Computed values

Q: What does HSE06+D3 give for ZrHf₂S₃Se₃ [P31m]?
A: The calculated direct band gap is 2.284 eV and the orientationally averaged effective hole mass (harmonic average) is 0.315 m₀.

When bulk SnO2 (rutile, P42/mnm) is measured, the band gap is 3.62 eV (298 K).
Task: estimate the HSE06@PBE result for the (001) surface plane of tin(IV) oxide (SnO₂) [Fd3̄m] (4.5 Å film).
Answer: calculated direct band gap 2.827 eV